DFT results

[PBEsol] CaCu2Al in R3m, (11-20) surface, 6.3 Å film: DOS within ~0.2 eV of EF = 0.537 states/eV per atom